Ti$_{2}$TaPd$_{3}$SiGe$_{2}$ in Pm; GGA-PBE (remark: doubtful: it includes the strain energy of another functional's geometry); enthalpy of mixing ΔH$_{mix}$ from the Amm2 end members Ti$_{2}$TaPd$_{3}$Ge$_{3}$ and Ti$_{2}$TaPd$_{3}$Si$_{3}$ -0.468 meV/atom